Computed values

Crystal & Symmetry & Case & Method & Remark & Result \\
\hline
Al5 As4 Ga1 P2 & Cm & - & GFN1-xTB (tight binding) & - & B_0 67 GPa \\
alpha-beryllium chloride & - & neutral missing Be atom, 30-atom supercell, Be-rich conditions & rev-vdW-DF2 & - & ΔE_f 6.25 eV \\
HfGeO4 & P21/c & - & MACE-MPA-0+D3(BJ) (machine-learned potential) & - & VRH shear modulus G 101.0 GPa; Young's modulus (Voigt–Reuss–Hill average) 258.2 GPa; ω_max(Γ) of the simulation cell 778.0 cm^-1; ν (Hill average) 0.278; longitudinal wave velocity of the polycrystalline aggregate 6.421 km s⁻¹; polycrystalline transverse sound velocity 3.560 km s⁻¹ \\
ordered GeTe0.5Se0.5 & Pmc21 & two-dimensional crystal, 4-layer & LDA & doubtful: the gap is so narrow that the bands may be inverted & CBM effective mass 0.18 m₀ \\
Au4 Mn1 (110) surface & I4/m & 9.1 Å thin film & LDA & doubtful: it includes the strain energy of another functional's geometry & surface formation energy 2.03 J m-2 \\
In4 Ni1 O8 Zn1 & F-43m & - & PBEsol & - & average volume per atom 12.7 Å³/atom \\
Cd1 Pb4 S1 Te4 & R3m & - & r²SCAN & doubtful & CBM effective mass 0.16 m₀ \\
Ga2 Li1 Ru1 & - & (110)-oriented slab, approximately 11 Å thick & PBE & - & electron work function 4.21 eV \\